Simulation summary

1. ordered In0.5Ga0.5BSb2 [No. 1]: PBEsol formation energy per atom 0.34 eV/atom
2. KIrSe2 [P-3m1]: PBEsol formation energy per atom -0.64 eV/atom